monoclinic Cd2 Ga1 Na1 S3 Se1 (Cm) by r²SCAN => S–neighbour distance averaged over the 4 closest atoms 2.529 angstrom, Se–neighbour distance averaged over the 4 closest atoms 2.634 angstrom